compound, symmetry, method, remark, bulk elastic modulus [GPa]
orthorhombic Y4AsBiSb2, "Cmmm, No. 65", PBEsol, -, 68
monoclinic Pb6SeTe5, "C2/m, No. 12", PET-OMAD-S (machine-learned potential), -, 45
hexagonal Mg3PtAl3Ge2, "P-62m, No. 189", PET-OMAD-S (machine-learned potential), -, 82
SrCaCu2As2, P-3m1, PET-OMat-S (machine-learned potential), -, 61
orthorhombic RhGe2, "Pnnm, No. 58", PBEsol, -, 139
rhombohedral In2Al2PBi3, "R3m, No. 160", PBEsol, -, 44
tetragonal BaMg2AgZn, "I4mm, No. 107", HSE06, -, 33
tetragonal FePb2, "I4/mcm, No. 140", PBEsol, -, 68
orthorhombic Y2Si3, "Fdd2, No. 43", PET-OMAD-S (machine-learned potential), -, 90
monoclinic B4AsP3, "Cm, No. 8", PET-OMAD-S (machine-learned potential), -, 153
triclinic SrAs2SeS3, "P1, No. 1", PBEsol, doubtful: it relaxed to a cell whose proportions differ from the given one's by over 8%, 20
orthorhombic LiSi2Sb3, "Imm2, No. 44", SevenNet-l3i5 (machine-learned potential), -, 39
monoclinic Pt3GeSi2, "Cm, No. 8", PBEsol, doubtful: it relaxed to a cell whose proportions differ from the given one's by over 8%, 139
Zr4PdAu, P4/mmm, PET-OMat-S (machine-learned potential), -, 114
monoclinic SrH4O2BrCl, "Cm, No. 8", LDA, -, 21
monoclinic Ba3In2As4, "C2/c, No. 15", MACE-MPA-0+D3(BJ) (machine-learned potential), -, 42